DFT results

crystal & symmetry & case & functional & remark & result \\
\hline
4H-SiC & P63mc, No. 186 & P_Si defect, 4H polytype, charge +1, C3v symmetry, atom: the defect's P, with 4 C as neighbours & PBEsol at r2SCAN's lattice & - & highest local vibrational mode (LVM) frequency with only this atom allowed to move 513 cm-1 \\
alpha-Al2O3 & R-3c, No. 167 & nearest-neighbor C_O–C_O pair, charge -1, C1 symmetry, atom: one of the defect's two C, with 1 C and 3 Al as neighbours & r²SCAN & - & highest local vibrational mode (LVM) frequency with only this atom allowed to move 825 cm-1; second-highest vibrational wavenumber from the single-atom partial Hessian (all other atoms frozen) 694 cm-1; Einstein wavenumber along the softest principal axis (all other atoms fixed) 550 cm-1 \\
alpha-quartz SiO2 & - & nearest-neighbor S_O–Al_Si pair, charge 0, C1 symmetry, atom: the defect's Al, with 3 O and 1 S as neighbours & RPBE at r2SCAN's lattice & - & highest local vibrational mode (LVM) frequency with only this atom allowed to move 617 cm-1 \\
beta-Si3N4 & P63/m, No. 176 & nearest-neighbor O_i–P_Si pair, charge -1, Cs symmetry, atom: the defect's O, with 1 P, 9 N and 2 Si as neighbours & r²SCAN & - & highest local vibrational mode (LVM) frequency with only this atom allowed to move 977 cm-1; second-highest vibrational wavenumber from the single-atom partial Hessian (all other atoms frozen) 423 cm-1; Einstein wavenumber along the softest principal axis (all other atoms fixed) 300 cm-1 \\
diamond cubic Si & - & nearest-neighbor O_i–Se_Si pair, charge +2, Cs symmetry, atom: the defect's O, with 2 Si as neighbours & r²SCAN & - & highest local vibrational mode (LVM) frequency with only this atom allowed to move 1008 cm-1; second-highest vibrational wavenumber from the single-atom partial Hessian (all other atoms frozen) 253 cm-1; Einstein wavenumber along the softest principal axis (all other atoms fixed) 152 cm-1 \\
sinoite (Si2N2O) & - & nearest-neighbor H_i–B_Si pair, charge 0, C1 symmetry, atom: the defect's H, with 1 O as neighbours & r²SCAN & - & highest local vibrational mode (LVM) frequency with only this atom allowed to move 3685 cm-1; second-highest vibrational wavenumber from the single-atom partial Hessian (all other atoms frozen) 844 cm-1; Einstein wavenumber along the softest principal axis (all other atoms fixed) 317 cm-1 \\
zircon-type HfSiO4 & - & nearest-neighbor H_i–Y_Hf pair, charge 0, C1 symmetry, atom: the defect's H, with 1 O and 1 Y as neighbours & r²SCAN & - & highest local vibrational mode (LVM) frequency with only this atom allowed to move 3175 cm-1; second-highest vibrational wavenumber from the single-atom partial Hessian (all other atoms frozen) 1143 cm-1; Einstein wavenumber along the softest principal axis (all other atoms fixed) 782 cm-1 \\
2H-AlN & - & nearest-neighbor Mg_Al–Be_Al pair, charge 0, C1 symmetry, atom: the defect's Be, with 3 N as neighbours & RPBE at r2SCAN's lattice & - & highest local vibrational mode (LVM) frequency with only this atom allowed to move 630 cm-1 \\
wurtzite GaN & P63mc, No. 186 & F_N defect, charge +2, C3v symmetry, atom: the defect's F, with 4 Ga as neighbours & HSE06 at r2SCAN's lattice & - & largest wavenumber from the one-atom partial Hessian (rest of the 72-site supercell frozen, one k-point) 229 cm-1 \\
monoclinic HfO2 & P21/c, No. 14 & nearest-neighbor H_i–C_O pair, charge +1, at a 3-fold site of O, C1 symmetry, atom: the defect's C, with 1 H, 1 O and 3 Hf as neighbours & r²SCAN & - & highest local vibrational mode (LVM) frequency with only this atom allowed to move 975 cm-1; second-highest vibrational wavenumber from the single-atom partial Hessian (all other atoms frozen) 765 cm-1; Einstein wavenumber along the softest principal axis (all other atoms fixed) 499 cm-1 \\
cubic C & Fd-3m, No. 227 & nearest-neighbor Ge_C–B_C pair, charge +1, C3v symmetry, atom: the defect's B, with 3 C and 1 Ge as neighbours & PBEsol at r2SCAN's lattice & - & highest local vibrational mode (LVM) frequency with only this atom allowed to move 1021 cm-1 \\
InGaZnO4 & P2/m & Li on Zn's site next to N on O's site, Ga and Zn ordered in rows, charge +3, C1 symmetry, atom: the defect's N, with 2 O and 1 Li as neighbours & r²SCAN & further local modes may be missing & highest local vibrational mode (LVM) frequency with only this atom allowed to move 887 cm-1; second-highest vibrational wavenumber from the single-atom partial Hessian (all other atoms frozen) 687 cm-1; Einstein wavenumber along the softest principal axis (all other atoms fixed) 315 cm-1 \\
ZB GaAs & - & P_Ga defect, charge +1, Td symmetry, atom: the defect's P, with 4 As as neighbours & r²SCAN & the cell may be too small & highest local vibrational mode (LVM) frequency with only this atom allowed to move 268 cm-1; second-highest vibrational wavenumber from the single-atom partial Hessian (all other atoms frozen) 268 cm-1; Einstein wavenumber along the softest principal axis (all other atoms fixed) 267 cm-1 \\
beta-Ga2O3 & - & nearest-neighbor C_O–C_O pair, charge +2, at a 3-fold site of O, C1 symmetry, atom: one of the defect's two C, with 1 C and 3 Ga as neighbours & r²SCAN & - & highest local vibrational mode (LVM) frequency with only this atom allowed to move 1361 cm-1; second-highest vibrational wavenumber from the single-atom partial Hessian (all other atoms frozen) 511 cm-1; Einstein wavenumber along the softest principal axis (all other atoms fixed) 347 cm-1 \\
baddeleyite (ZrO2) & - & nearest-neighbor C_O–C_O pair, charge +2, at a 3-fold site of O, C1 symmetry, atom: one of the defect's two C, with 1 C and 3 Zr as neighbours & r²SCAN & the structure may be metastable in r2SCAN & highest local vibrational mode (LVM) frequency with only this atom allowed to move 1364 cm-1; second-highest vibrational wavenumber from the single-atom partial Hessian (all other atoms frozen) 473 cm-1; Einstein wavenumber along the softest principal axis (all other atoms fixed) 344 cm-1 \\